Calculations on an arsenic-for-nitrogen substitution (next to 1 Ge and 3 Si) in ZrGe2Si3N8 in #44 (1 of 16 replaced) with SCAN+rVV10 yield a calculated widest gap near the Fermi level of 0.507 eV and a calculated gap between filled and empty levels of 0.507 eV. With SevenNet-0 (machine-learned potential), we obtain for Ta4Co5 in #139 (remark: without LO-TO splitting) a highest zone-center phonon of 225 cm⁻¹.